| Formula | Space group | System | Method | Quadrupole coupling eQVzz/h of ⁷³Ge [MHz] | Net spin on the atom (in its Voronoi cell) [electrons] |
|---|---|---|---|---|---|
| alpha-quartz GeO2 | P3121 | vacancy of Ge next to interstitial H, charge 0, spin 1/2, about C1 symmetry, nucleus: Ge with 4 O at 1.73 to 1.78 Å, 1.78 Å from the atom with the most spin | DD-PBE0 on HSE06 geometries | -9.45 | -0.007 |